Computed values

KScSe2, slab cut parallel to the (11-20) plane, slab thickness of about 14 Å, indexed in the ordered cell, K atoms nearest the surface replaced with Cs / LDA / electron affinity: 2.34 eV
Ca2RhIr3Sn4 (P-4m2, No. 115), neutral V_Ir defect (4-fold site), 30-atom supercell / HSE06 / mean density of states in a window of roughly ±0.4 eV centred on EF: 0.389 states/eV per atom
Ti3MoCo2 (Cmmm) / optPBE-vdW (remark: doubtful: it includes the strain energy of another functional's geometry) / ΔEf: -0.34 eV per atom
PdPt3Te8 (R-3, No. 148) / PBEsol / Voigt-Reuss-Hill Poisson ratio ν_VRH: 0.356 / longitudinal acoustic velocity (polycrystalline average): 3.842 km s⁻¹ / polycrystalline shear wave velocity: 1.817 km s⁻¹ / θD from elastic constants: 211.8 K
chalcopyrite AgInS2 (I-42d, No. 122), Ti_Ag defect, sublattice concentration 1/8 / HISS (remark: doubtful: the moment doesn't fit the electron count, so bands are partly filled on this k-mesh) / computed largest gap near EF: 1.166 eV / computed energy gap between occupied and unoccupied states: 0.000 eV / net spin magnetization integrated over the cell: 2.25 Bohr magnetons / highest spin moment of any atom: 1.581 Bohr magnetons; vs lab value: undoped AgInS2 (chalcopyrite, I-42d): band gap 1.9 eV
TiNb3C2P2 (P3m1, No. 156), Se_P defect (next to 3 Nb and 3 Ti), sublattice concentration 1/8 / SevenNet-0 (machine-learned potential) / energy of substitution: 0.31 eV
AlSiP3 (Pnma, No. 62), (100)-oriented surface, 5.9 Å slab / MS0 (remark: doubtful: the cells may differ in a second way, such as a distortion that only some of them made, so their differences needn't come from the stated change) / electron affinity: 3.78 eV
Cr3Fe2Ir4 (Immm, No. 71) / r²SCAN (remark: not the ground state; doubtful) / a-axis lattice constant: 3.772 Å / b: 8.001 Å / c: 8.007 Å / mean nearest-neighbour (NN) distance of chromium for a coordination number of 12: 2.671 Å
PdF3 (P321, No. 150), (10-10)-oriented surface, 6.3 Å slab / r2SCAN+SOC (remark: doubtful: it includes the strain energy of another functional's geometry) / surface energy per unit area: 0.40 J/m^2
wurtzite AlAs / HSE06 / a-axis lattice constant: 4.010 Å / c: 6.588 Å / D_calc: 3.689 g/cc / average nearest-neighbor distance: 2.458 Å / mean nearest-neighbour (NN) distance of aluminum for a coordination number of 4: 2.461 Å; vs lab value: AlAs (zincblende, F-43m): density 3.76 g/cm³
BaPt2CuAu2 (Cccm, No. 66) / r2SCAN+SOC / computed electronic band gap: 0.00 eV
TlSe-type KInS2 (I4/mcm), Hg substituting for In, 1 in 8 / HSE06 / computed largest gap near EF: 3.048 eV / computed energy gap between occupied and unoccupied states: 0.000 eV
Cs2BaSn2S4 (C2/m, No. 12), neutral V_S defect (6-fold site), 27-site supercell, all Δμ = 0 relative to the elemental phases / r2SCAN+SOC (remark: doubtful: it includes the strain energy of another functional's geometry) / defect formation enthalpy ΔHf: 2.33 eV
Mg3AgCu2 (P4/mmm) / MACE-MPA-0 (machine-learned potential) / ΔEf: -0.14 eV per atom
HoOF (R-3m, No. 166), (10-11)-oriented surface, 9.7 Å slab / HSE06 / ionization potential (IP): 6.26 eV
ScSbTe (I4/mmm, No. 139), neutral N_i defect, 30-atom supercell / HSE06 / computed energy gap between occupied and unoccupied states: 0.000 eV
Rh7Co (Fm-3m, No. 225), neutral Co_Rh defect (next to 2 Co and 10 Rh), 32-atom supercell / HISS (remark: not the ground state) / mean density of states in a window of roughly ±0.4 eV centred on EF: 0.616 states/eV per atom / DOS spin polarization near EF: -3.87 % / highest spin moment of any atom: 2.563 Bohr magnetons
Mn2FeGe (F-43m, No. 216), (110)-oriented surface, 4.0 Å slab / HISS / computed electronic band gap: 0.00 eV
LiNi2Si, (110) film, about 10 Å thick, with Cd for the outermost Li / HSE06 / computed electronic band gap: 0.00 eV
Ca3Zn11 (Immm, No. 71) / PBEsol / a-axis lattice constant: 4.319 Å / b: 8.883 Å / c: 12.86 Å / D_calc: 5.650 g/cc / average nearest-neighbor distance: 2.648 Å / mean nearest-neighbour (NN) distance of calcium for a coordination number of 17: 3.224 Å
Ba2PdGe (R3m, No. 160), (11-20)-oriented surface, 6.7 Å slab / PBEsol / mean density of states in a window of roughly ±0.2 eV centred on EF: 1.124 states/eV per atom
TiNiAl6 (C2/m, No. 12), (010)-oriented surface, 9.8 Å slab / PBEsol / surface energy per unit area: 1.45 J/m^2
Zr4PtGa (I422, No. 97), Y_Zr defect, sublattice concentration 1/16 / r2SCAN+SOC / mean density of states in a window of roughly ±0.4 eV centred on EF: 1.010 states/eV per atom
Sr6Mg2N (Fm-3m) / r²SCAN / a-axis lattice constant: 11.09 Å